Simulation summary

Within r2SCAN+rVV10, the (130) surface plane of orthorhombic CsTmCoS₃ (cesium thulium cobalt sulfide) in No. 63 is found to have a surface energy of 0.6 J/m².
Hf2CCl2 in P-3m1 was studied in r2SCAN+D4, where its density equals 8.12 g/cm³, its energy above competing phases equals -76 meV/atom and its states at Fermi level equals 0.23 per eV per atom.
delta-Ga₂O₃ (temperature: 300) was studied in r2SCAN, where its lattice thermal conductivity in its best direction at 300 K by the Boltzmann equation in r2SCAN equals 9.11 W/(m K), its mean lattice thermal conductivity with one isotope of each element at 300 K by the Boltzmann equation in r2SCAN equals 9.19 W/(m K), its share of the heat-carrying phonons' scattering that is by four-phonon collisions at 300 K by the Boltzmann equation in r2SCAN equals 3.0 %, its free path beyond which half of the heat is carried at 300 K by the Boltzmann equation in r2SCAN equals 67.0 nm, its lattice thermal conductivity along a at 300 K by the Boltzmann equation in r2SCAN equals 9.11 W/(m K) and its lattice thermal conductivity along b at 300 K by the Boltzmann equation in r2SCAN equals 9.11 W/(m K). When Ga2O3 (β, C2/m) is measured, the thermal conductivity is 21 W/(m K).
orthorhombic Cs₂AgF₄ (cesium silver fluoride) in No. 64 was studied in r2SCAN, where its density equals 5.02 g/cm³, its energy above competing phases equals -8 meV/atom and its cohesive energy equals 3.43 eV/atom.
Within HSEsol, NaMgBSe3 in Pnma is found to have a magnetic moment of 0.0 μB per atom.
Within r2SCAN+U, monoclinic Fe₆O₇ (iron oxide) in No. 14 is found to have a largest atomic moment of 3.90 μB, a magnetisation of 0.00 T and a lead of parallel spins over the best other order of -76 meV per magnetic atom.
rhombohedral NaPaO₃ (sodium protactinium oxide) in No. 167 was studied in r2SCAN+rVV10, where its shear modulus equals 49 GPa and its Young's modulus equals 129 GPa.
tetragonal HgAs₂ (mercury arsenide) in No. 96 (temperature: 600, bands: hse06, carriers: electrons, doping: 19) was studied in r2SCAN's bands fitted to HSE06's (with spin-orbit coupling), where its band gap of the bands used, in HSE06 with spin-orbit coupling equals 0.91 eV.